Pd6AuAg (space group No. 123), point defect Ag_Au^{×}, periodic cell with 32 atoms / mBEEF / mean density of states in a window of roughly ±0.4 eV centred on EF: 1.019 states/eV per atom
Mg2RhAl4Ge2 (space group No. 12) / mBEEF / mean density of states in a window of roughly ±0.4 eV centred on EF: 0.234 states/eV per atom
Ba5Ga5Sn (space group No. 187), point defect Sr_Ba (14-fold site), 1/15 substitution / LDA / mean density of states in a window of roughly ±0.4 eV centred on EF: 0.417 states/eV per atom
V3RuNi3Si5 (space group No. 160) / PBEsol / mean density of states in a window of roughly ±0.4 eV centred on EF: 0.655 states/eV per atom / electron spin polarization in an energy window around EF: -0.17 % / maximum site-projected spin moment: 0.139 Bohr magnetons
Co7P4 (space group No. 187), point defect H_i^{×}, periodic cell with 33 atoms / optPBE-vdW / mean density of states in a window of roughly ±0.4 eV centred on EF: 1.047 states/eV per atom / total spin moment ms of the cell: 0.044 Bohr magnetons / maximum site-projected spin moment: 0.047 Bohr magnetons
ordered Ca0.5Sr0.5Cd (space group No. 160) / HISS (remark: doubtful) / mean density of states in a window of roughly ±0.4 eV centred on EF: 0.653 states/eV per atom
Sn3TiTe8 (space group No. 166) / LDA / mean density of states in a window of roughly ±0.4 eV centred on EF: 0.660 states/eV per atom
Fe15Si (space group No. 221), point defect Si_Fe^{×} (site 1 of 4), periodic cell with 32 atoms / r2SCAN / mean density of states in a window of roughly ±0.4 eV centred on EF: 0.522 states/eV per atom / electron spin polarization in an energy window around EF: -31.05 % / total spin moment ms of the cell: 74.26 Bohr magnetons / maximum site-projected spin moment: 2.771 Bohr magnetons
HfTiMoCo (space group No. 216), point defect Mo_Hf^{×}, periodic cell with 32 atoms / HISS (remark: doubtful) / mean density of states in a window of roughly ±0.4 eV centred on EF: 0.355 states/eV per atom
In3GaNAs3 (space group No. 1), point defect Si_Ga, 1/4 substitution / r2SCAN-L / mean density of states in a window of roughly ±0.4 eV centred on EF: 0.105 states/eV per atom
V5GaGe2 (space group No. 15), point defect Ge_Ga^{×}, periodic cell with 32 atoms / HSE06 / mean density of states in a window of roughly ±0.4 eV centred on EF: 0.538 states/eV per atom
Y7Au2Te2 (space group Imm2), Ag substituting for Au, 1 in 6 / r2SCAN / mean density of states in a window of roughly ±0.4 eV centred on EF: 0.860 states/eV per atom
V15Mn (space group No. 65), point defect Ta_V (site 1 of 7), 1/30 substitution / r2SCAN+rVV10 / mean density of states in a window of roughly ±0.4 eV centred on EF: 1.400 states/eV per atom
Y3Ru2Al9 (space group No. 71), point defect v_Ru^{×}, periodic cell with 28 atoms / HSEsol / mean density of states in a window of roughly ±0.4 eV centred on EF: 0.327 states/eV per atom
Nb3Mo3PtAl (space group R3), neutral Mo-on-Nb antisite, 32-atom cell / PBEsol / mean density of states in a window of roughly ±0.4 eV centred on EF: 1.042 states/eV per atom
NbW2Mo3 (space group No. 65) / PBEsol / mean density of states in a window of roughly ±0.4 eV centred on EF: 0.491 states/eV per atom
MgLaPd2Ga (space group I-4m2), Si substituting for Ga, 1 in 5 / r2SCAN+rVV10 / mean density of states in a window of roughly ±0.4 eV centred on EF: 0.567 states/eV per atom
ordered Mg0.5Zn0.5La2 (space group No. 123), point defect v_Mg^{×}, periodic cell with 24 atoms / r2SCAN / mean density of states in a window of roughly ±0.4 eV centred on EF: 1.261 states/eV per atom
LaNiCu11 (space group No. 2), point defect v_Cu^{×} (next to 8 Cu and 2 Ni), periodic cell with 26 atoms / HSE03 / mean density of states in a window of roughly ±0.4 eV centred on EF: 0.300 states/eV per atom
Pt2In3 (space group P-3m1) / AM05 / mean density of states in a window of roughly ±0.4 eV centred on EF: 0.235 states/eV per atom
Y8RuIrSe6 (space group No. 71) / r2SCAN / mean density of states in a window of roughly ±0.4 eV centred on EF: 0.566 states/eV per atom / excess enthalpy over a mechanical mixture of Cmmm Y4IrSe3 and Cmmm Y4RuSe3: 2.784 meV/atom
CaZnSi (space group No. 194), point defect Ni_Zn, 1/8 substitution / LDA / mean density of states in a window of roughly ±0.4 eV centred on EF: 0.367 states/eV per atom
Ta4NiPt3Si4 (space group No. 215) / r2SCAN / mean density of states in a window of roughly ±0.4 eV centred on EF: 0.803 states/eV per atom
Nb2Ru3Ni3Al4 (space group No. 1), point defect Nb_Ru^{×} (site 1 of 3), periodic cell with 36 atoms / HSE06 / mean density of states in a window of roughly ±0.4 eV centred on EF: 0.323 states/eV per atom
AgCuSnTe3 (space group P21/m) / r2SCAN / mean density of states in a window of roughly ±0.4 eV centred on EF: 0.478 states/eV per atom
Ir2ZnAl (space group P4/mmm) / r2SCAN / mean density of states in a window of roughly ±0.4 eV centred on EF: 0.256 states/eV per atom / G_VRH: 123.4 GPa / polycrystalline Young's modulus (Hill): 316.4 GPa / elastic constant C11: 389.0 GPa / elastic constant C12: 168.8 GPa / elastic constant C13: 172.2 GPa
Nb4C2SiGe (space group P-6m2), O substituting for C, 1 in 8 / PBEsol / mean density of states in a window of roughly ±0.4 eV centred on EF: 0.412 states/eV per atom
Mo3VS3Se5 (space group No. 156) / r2SCAN / mean density of states in a window of roughly ±0.4 eV centred on EF: 0.191 states/eV per atom / electron spin polarization in an energy window around EF: -18.21 % / maximum site-projected spin moment: 1.012 Bohr magnetons
thiospinel FeRh2S4 / optB88-vdW / mean density of states in a window of roughly ±0.4 eV centred on EF: 0.654 states/eV per atom
rutile-type RuO2, point defect Pd_Ru, 1/8 substitution / optB88-vdW / mean density of states in a window of roughly ±0.4 eV centred on EF: 0.578 states/eV per atom
TaRuB (space group No. 51), point defect v_Ru^{×} (3-fold site), periodic cell with 36 atoms / HSE06 / mean density of states in a window of roughly ±0.4 eV centred on EF: 0.332 states/eV per atom
Pt3TiNi2Al9 (space group R3) / PBEsol / mean density of states in a window of roughly ±0.4 eV centred on EF: 0.439 states/eV per atom / excess enthalpy over a mechanical mixture of P3m1 PtNiAl3 and P3m1 PtTiAl3: 63.13 meV/atom